Simulation summary

copper [Fm3̄m], grain-boundary-free, perfectly rough surfaces (p = 0), orientationally averaged
functional: RPBE + a Boltzmann size-effect model
thin-film resistivity at 295 K and 5 nm thickness: 7.61 μΩ cm
thin-film resistivity at 295 K and 10 nm thickness: 4.98 μΩ cm
thin-film resistivity at 295 K and 20 nm thickness: 3.50 μΩ cm
thin-film resistivity at 295 K and 50 nm thickness: 2.51 μΩ cm

β-Si3N4(0001) with 6.0 NH2 and 6.0 NH per nm², reaction N-SiH2(NEt2)* + N → N-SiH(NEt2)* + NH (hydrogen abstraction by a radical; following N-H* + SiH2(NEt2)2 → N-SiH2(NEt2)* + HNEt2; the grafted Si is bonded to one NH of the surface), 1.50 nm² cell
functional: transition-state theory on RPBE//r2SCAN+rVV10
remark: not checked against measurements; the products lie above the transition state
log10 reaction rate (s⁻¹ per free site, from the gas, 1 Torr, 100 °C): 3.7
log10 reaction rate (s⁻¹ per free site, from the gas, 1 Torr, 200 °C): 4.0
log10 reaction rate (s⁻¹ per free site, from the gas, 1 Torr, 300 °C): 4.2
log10 reaction rate (s⁻¹ per free site, from the gas, 1 Torr, 400 °C): 4.3

the gas-phase silylation CoCp2 + SiH4 → Co(SiH3)Cp + CpH
functional: ωB97X-D3(BJ)
reaction entropy change ΔS at 298 K and a pressure of 1 bar: 67.4 J/(mol K)
reaction zero-point energy change ΔE_ZPE: 6.1 kJ/mol

vacant O site with 2 N occupying 2 adjacent O sites, near the amorphous SiO₂/amorphous InGaZnO₄ interface, 0.8 Å from interface 1 on the amorphous InGaZnO₄ side
functional: HISS
remark: one site in one model; a metastable level in HSE06; includes a wider rearrangement of the stack; the same calculation in HSE06 missed its lab check
+1/0 CTL referenced to the VBM of amorphous InGaZnO₄: 1.73 eV

ZnEt2 adsorbed on fluorinated rutile TiO2(110), with 5.2 terminal F and 5.2 bridging F per nm², 0.87 intact molecules per nm²
functional: r2SCAN+rVV10
remark: the program warned about an electronic state; the gap nearly closes, so it's sensitive to the cell and method; the surface is metastable, as it has a lower form; at best metastable, as a reacted form is lower in r2SCAN+rVV10
surface deformation energy: 1.02 eV
adsorbate deformation energy: 1.31 eV
E_int between the deformed adsorbate and surface: -3.72 eV
non-local van der Waals contribution to the adsorption energy: -0.36 eV

the gas-phase reaction Mo((CH3)3CN)2Cl2 → Mo((CH3)3CN)2Cl + Cl
functional: RPBE//PBE0-D3(BJ)
remark: not checked against measurements
ΔH_rxn at 298 K: 389.9 kJ/mol

the reaction Ta((CH3)3CNH)(NH2)* → Ta(NH2)* + (CH3)3CNH* on N-terminated ε-TaN(10-11)
functional: optB88-vdW//rev-vdW-DF2
remark: the same calculation in rev-vdW-DF2 missed its lab check
reaction barrier measured from the adsorbed reactant: 0.67 eV

wurtzite GaN with Mg on 18.8% of the cation sites and compensating vacancies on 6.25% of the N sites, stress-free, one quasi-random Ga39Mg9N45 cell, single domain
functional: r²SCAN
remark: not checked against measurements
e33: 0.89 C m⁻²
e31: -0.39 C m⁻²
e15: -0.29 C m⁻²
e31,f: -0.64 C m⁻²

clean (110) facet of W, reaction Mo(C6H6)2 → C12H11Mo* + H* (by C-H scission) at a full inhibitor layer of acetylacetone (enol) (bound by Hacac → C5H7O2* + ½ H2; 2.7 per nm²), less one molecule per cell,, 1.48 nm² supercell, gas pressure 10 Pa
functional: transition-state theory on r2SCAN+rVV10
remark: not checked against measurements; a spectator ligand has slipped on or left its metal; a structure isn't fully relaxed; other bonds change too; with estimated vibrations
log₁₀ of the net reaction rate per surface site (s⁻¹) at 150 °C, side reactions ignored: 4.2
log₁₀ of the net reaction rate per surface site (s⁻¹) at 250 °C, side reactions ignored: 4.2
log₁₀ of the net reaction rate per surface site (s⁻¹) at 350 °C, side reactions ignored: 4.1

a bilayer of α-In2Se3 (fourfold side up) on α-In2Se3 (fourfold side down) sliding from AbBcA BaCcB to AbBcA CbAaC stacking, under a vertical pressure of 0.5 GPa, sites lettered from the bottom, anions in capitals
functional: LDA
remark: not checked against measurements; a layer's own planes slip at some shifts, so it may keep its form only by symmetry
lattice constant set equal to that of the freestanding monolayer: 3.982 Å
shift in the vacuum electrostatic potential step, Δ(V_above − V_below): -94.3 mV
out-of-plane 2D switchable polarisation (magnitude of ΔP_z/2): 0.417 pC/m
maximum interlayer shear stress: 493 MPa

reaction Hf(cyclo[CCHCHCHCH])* → Hf* + cyclo[CCHCHCHCH]* on Hf/N-terminated HfN(100)
functional: optB88-vdW//rev-vdW-DF2
remark: this method puts whole depositions too far uphill; the program warned about an electronic state
Δ_rE for separately adsorbed species: 1.38 eV

osmium [P6₃/mmc], free-standing (0001) slab, 1.51 nm thick,, d = 7 ML, current parallel to [112̄0], T = 300 K
functional: PBEsol + non-self-consistent spin-orbit coupling on rescaled r2SCAN geometries
remark: not checked against measurements
ballistic conductance per width G/W at -0.2 eV relative to the Fermi level: 24.5 G₀/nm
ballistic conductance per width G/W at -0.1 eV relative to the Fermi level: 24.6 G₀/nm
ballistic conductance per width G/W at +0.1 eV relative to the Fermi level: 26.8 G₀/nm
ballistic conductance per width G/W at +0.2 eV relative to the Fermi level: 26.4 G₀/nm

CH₂-bridged OSG (SiCOH) with CH₂ at 25% of the bridging sites (modeled as Si₃₂C₁₆O₄₈H₃₂), reaction Si-O + HBr → Si-Br + H-O of one molecule with one Si-O bond, lowest located in a site search for this bond type
functional: rev-vdW-DF2 on r2SCAN+rVV10 geometries
remark: the same calculation in r2SCAN+rVV10 missed its lab check on reaction energies; the glass is a bond-switching model
net reaction energy E_rxn (reference: molecule in vacuum and empty glass matrix, negative values favorable): -0.02 eV

decomposition of NH₃* to NH₂* + H* over Rh(111) in the presence of coadsorbed cyclopentadienyl (Cp) at 1.9 nm⁻², supercell area of 1.57 nm²
functional: r2SCAN+rVV10//rev-vdW-DF2
remark: the same calculation in rev-vdW-DF2 missed its lab check on clean surfaces' barriers; the slab's lower magnetic state isn't used
reaction barrier measured from the adsorbed reactant: 1.33 eV
reverse barrier height, E_b,rev, from products at infinite separation on the surface: 1.35 eV
TS energy vs. gas-phase reactant: 0.33 eV

4H-SiC [P63mc], interstitial F, 4H polytype, charge -1, C3v symmetry
functional: HSE06 at r2SCAN's lattice
remark: further local modes may be missing
average F–Si bond length over 3 bonds to the defect F: 1.867 Å

first intermediate in the aqueous cleavage of the Zr-N bond of Zr(OH)3-NH2 (a cluster model of the oxidised surface of a nitride of Zr) by HF2⁻, 3 further explicit waters, etchant at 1 mol/L, a path on which the metal first binds the new group; at this point: with the bond whole and a new group other than water on the metal
functional: ωB97M-V/SMD//B3LYP-D4
WBI of the Zr–N bond to the leaving group: 0.30
charge of the central Zr in Knizia's intrinsic atomic orbital scheme: 1.71 e
charge of the departing N atom in the intrinsic atomic orbital basis: -0.81 e
WBI of the newly formed Zr–F bond: 0.54

SiCl2 adsorbed on Si(100)-(2×1), with one OH and one H on each dimer, and every OH on the same side of the row, coverage 0.85 per nm², intact
functional: r2SCAN+rVV10
remark: at best metastable, as a reacted form is lower in r2SCAN+rVV10
surface deformation energy: 0.36 eV
adsorbate deformation energy: 0.14 eV
E_int between the deformed adsorbate and surface: -1.71 eV
non-local van der Waals contribution to the adsorption energy: -0.31 eV
ΔZPVE upon adsorption: 0.04 eV
highest harmonic ν̃ of the adsorbate: 429 1/cm

(2×1)-reconstructed Ge(100) surface with each dimer atom capped by a single H, band of the antisymmetric Mo-O stretch of O bonded to Mo (one mode per cell) at the reacting site after the step Ge-H* + MoO2Cl2 → Ge-MoO2Cl* + HCl, 1.3 nm² surface cell
functional: rev-vdW-DF2
remark: the product may have lower forms
harmonic frequency: 938 1/cm

Ti(NH2)I3 adsorbed on N/Ti-terminated TiN(100)
functional: r2SCAN+rVV10//rev-vdW-DF2
remark: the same calculation in rev-vdW-DF2 missed its lab check
ΔE_f [Ti(s), HI(g), NH₃(g), H₂(g) reference]: -8.60 eV

amorphous InGaZnO4, O atom (bonded to 2 In, 1 Ga and 1 Zn; 2.47 Å from the defect) at an O vacancy holding one H (charge -1; as H on metal; the missing O was bonded to 2 In and 1 Ga; nearest metals Ga at 2.1 Å, Ga at 2.3 Å, In at 2.6 Å, In at 2.8 Å and In at 3.5 Å)
functional: r²SCAN
remark: not checked against measurements; a learned potential made the glass; it may ionize in a larger cell; metals trap two of the electrons, and in HSE06 such forms are almost never as stable as charge +1; without the cell's charged background, about 0.2 eV higher per unit of positive charge; with the core hole its sign may differ
initial-state O 1s core-level shift (CLS) from the mean O binding energy in the defect-free film: 0.14 eV
O 1s binding energy shift without final-state effects, relative to the same atom in the absence of the defect: 0.13 eV

nickel monoaluminide [Pm3̄m], free-standing (110) slab, 3.04 nm thick,, slab of 15 atomic layers, ordered N adlayer (8.6 atoms/nm²) on the top surface, 300 K, transport along [001], projected onto atomic spheres
functional: r²SCAN
remark: the adsorbed layer is unstable against desorbing as molecules
surface-state fraction G_SS/G of the ballistic conductance (states over 75% localised within 5 Å of the surface): 5 %

TS of the Pt(CH₂)(CH₃)(CO)₂ + H₂ abstraction channel in the gas-phase reaction of H atoms with Pt(CH₃)₂(CO)₂, along the doublet reaction coordinate
functional: ωB97X-D3(BJ)
magnitude of the imaginary wavenumber: 1497 1/cm
Hirshfeld group charge Q of the atoms originating from the first reactant: 0.04 e
total spin population on the atoms of the first reactant: 0.57

amorphous 3:1:2 indium-gallium-zinc oxide, In atom (bonded to 6 O at 2.12 to 2.30 Å), defect-free, melt-quenched sample 4
functional: HSE06 on r2SCAN geometries
remark: such values missed their lab check, which had only other elements; a learned potential made the glass
quadrupole coupling constant C_Q of ¹¹⁵In: -79 MHz

aqueous cleavage of the Sb-O bond of Sb(OH)2-OSb(OH)2 (a cluster model of the native oxide of a III-V compound of Sb) by HCl, 1 M pre-complexed etchant, +3 explicit H2O, associative route
functional: r2SCAN-D4/SMD//B3LYP-D4
remark: this method missed its lab check; in ωB97M-V/SMD it lies below a neighboring minimum, so is no barrier from that side
free energy of TS1 (Sb–Cl formation with H transfer) relative to the isolated reactants at 25 °C: 0.1 kJ/mol